Computed values

Cu3GeO4 (C2/m, No. 12), temperature: 300; Boltzmann equation in r2SCAN; mean width of the phonons, as a share of their frequency, in r2SCAN at 300 K: 1.1 %; share of the lattice thermal conductivity that is tunnelling between modes at 300 K by the Boltzmann equation in r2SCAN: 1.00 %
PdF2 (Pa-3), temperature: 300; Boltzmann equation in r2SCAN; mean width of the phonons, as a share of their frequency, in r2SCAN at 300 K: 1.2 %; share of the lattice thermal conductivity that is tunnelling between modes at 300 K by the Boltzmann equation in r2SCAN: 2.45 %
Sr6La2Al4O15 (Cc, No. 9), temperature: 300; Boltzmann equation in r2SCAN; mean width of the phonons, as a share of their frequency, in r2SCAN at 300 K: 5.0 %; share of the lattice thermal conductivity that is tunnelling between modes in r2SCAN at 300 K: 63 %
Ag2SiO3 (Cmc21, No. 36); Boltzmann equation in r2SCAN; mean width of the phonons, as a share of their frequency, in r2SCAN at 300 K: 15.6 %
Tl2In2(PO4)2(SO4) (P212121, No. 19), temperature: 300; Boltzmann equation in r2SCAN; mean width of the phonons, as a share of their frequency, in r2SCAN at 300 K: 24.5 %
orthorhombic Y2W3O12 (Pbcn); Boltzmann equation in r2SCAN; mean width of the phonons, as a share of their frequency, in r2SCAN at 300 K: 25.7 %
BaPbMg3F10 (C2/m, No. 12), temperature: 300; Boltzmann equation in r2SCAN; mean width of the phonons, as a share of their frequency, in r2SCAN at 300 K: 9.0 %
ordered Sr0.5Ca0.5CoN (Pmmm, No. 47), temperature: 300; Boltzmann equation in r2SCAN; mean width of the phonons, as a share of their frequency, in r2SCAN at 300 K: 0.9 %; share of the lattice thermal conductivity that is tunnelling between modes at 300 K by the Boltzmann equation in r2SCAN: 0.68 %
Ag2NiGa2Te5 (C2, No. 5), temperature: 300; Boltzmann equation in r2SCAN; mean width of the phonons, as a share of their frequency, in r2SCAN at 300 K: 2.4 %; share of the lattice thermal conductivity that is tunnelling between modes at 300 K by the Boltzmann equation in r2SCAN: 6.53 %
TlPb6BiNiSi6O21 (R-3), temperature: 300; Boltzmann equation in r2SCAN; mean width of the phonons, as a share of their frequency, in r2SCAN at 300 K: 10.7 %
Ag3BO3 (R-3c, No. 167), temperature: 300; Boltzmann equation in r2SCAN; mean width of the phonons, as a share of their frequency, in r2SCAN at 300 K: 9.1 %
ZnWN2 (P3m1, No. 156), temperature: 300; Boltzmann equation in r2SCAN; mean width of the phonons, as a share of their frequency, in r2SCAN at 300 K: 1.3 %; share of the lattice thermal conductivity that is tunnelling between modes at 300 K by the Boltzmann equation in r2SCAN: 0.94 %
CeTa3S6 (P6322, No. 182), temperature: 300; Boltzmann equation in r2SCAN; mean width of the phonons, as a share of their frequency, in r2SCAN at 300 K: 0.3 %; share of the lattice thermal conductivity that is tunnelling between modes at 300 K by the Boltzmann equation in r2SCAN: 1.08 %
LiVS2 (R3m), temperature: 300; Boltzmann equation in r2SCAN; mean width of the phonons, as a share of their frequency, in r2SCAN at 300 K: 1.6 %; share of the lattice thermal conductivity that is tunnelling between modes at 300 K by the Boltzmann equation in r2SCAN: 1.78 %
Lu5Y5Ni4Pt4Au2Sn2Bi4Sb4 (I-4, No. 82), temperature: 300; Boltzmann equation in r2SCAN; mean width of the phonons, as a share of their frequency, in r2SCAN at 300 K: 0.9 %; share of the lattice thermal conductivity that is tunnelling between modes at 300 K by the Boltzmann equation in r2SCAN: 11.00 %
Zr8Ta3SbO26 (Pnc2, No. 30), temperature: 300; Boltzmann equation in r2SCAN; mean width of the phonons, as a share of their frequency, in r2SCAN at 300 K: 1.6 %; share of the lattice thermal conductivity that is tunnelling between modes at 300 K by the Boltzmann equation in r2SCAN: 22.43 %